Simulation summary

Within ωB97M-V/SMD//B3LYP-D4 with no outer waters, aqueous [Ru(OH)2(H2O)4] (distorted octahedral, singlet) is found to have a Ru–OH Wiberg bond index of 0.43, a lowest Ru–H2O bond order (Wiberg) of 0.22 and a largest Ru–O(water) Wiberg bond index of 0.28.